DFT results

At the r2SCAN level, Y2GeO5 (C2/c) shows a rms displacement along one axis at 0 K (Y) of 0.036 Å, a rms displacement along one axis at 0 K (Ge) of 0.035 Å and a rms displacement along one axis at 0 K (O) of 0.059 Å.